Simulation summary

At the DD-PBE0 level, interstitial hydrogen in amorphous indium hafnium zinc oxide (In:Hf:Zn = 3:1:2) (Fermi level at the conduction band minimum (CBM), statistics over 18 possible electron trap sites) (remark: a learned potential made the glass; not checked against measurements) shows a share of sites most stable in charge state +1 of 72 % and a share of sites most stable in charge state -1 of 28 %.
According to HISS, an H at an O vacancy site in amorphous In Y oxide with In and Y in the atomic ratio 5:1 (Fermi level at the conduction band minimum (CBM), statistics over 6 possible electron trap sites) (remark: a learned potential made the glass; not checked against measurements) has a share of sites most stable in charge state +1 of 100 %.
At the HISS level, interstitial H in amorphous In-Sb oxide (In:Sb = 5:1) (12 sampled sites that can trap electrons, Fermi level at the conduction band minimum) (remark: a learned potential made the glass; not checked against measurements) shows a share of sites most stable in charge state +1 of 100 %.
At the HSE06 (relaxed in HSE06) level, H interstitial in amorphous In-Ge-O (In:Ge = 5:1) (Fermi level at the conduction band minimum (CBM), statistics over 17 possible electron trap sites) (remark: a learned potential made the glass; not checked against measurements) shows a share of sites most stable in charge state +1 of 100 %.